Calculated properties

| crystal | system | functional | remark | lower bound on log10 of the ratio of uptake rates, Ru(0001) to HfO₂, at 150 °C | lower bound on log10 of the ratio of uptake rates, Ru(0001) to HfO₂, at 250 °C | lower bound on log10 of the ratio of uptake rates, Ru(0001) to HfO₂, at 350 °C | upper limit of the log10 uptake-rate ratio Ru(0001)/HfO₂ at 150 °C | upper limit of the log10 uptake-rate ratio Ru(0001)/HfO₂ at 250 °C | upper limit of the log10 uptake-rate ratio Ru(0001)/HfO₂ at 350 °C |
|---|---|---|---|---|---|---|---|---|---|
| Ru(0001) (clean) vs. a-HfO₂ (6.7 OH nm⁻²) | initial uptake of HfCl4 after the inhibitor 3-hexyne (100 Pa; a full layer wherever it stays), precursor at 10 Pa | transition-state theory on optB88-vdW//r²SCAN+rVV10 (no better than guessing on published processes) | r2SCAN+rVV10 missed its lab check on sticking probabilities; first steps on ideal surfaces, not a film's selectivity; one patch of a glass that a learned potential made; the limits are for a further step that takes 1 s or no time; this approach missed its lab check on selectivity; uptake on HfO2 may be too high; uptake on Ru(0001) is rough | -20.8 | -20.1 | -19.6 | -13.2 | -11.6 | -10.4 |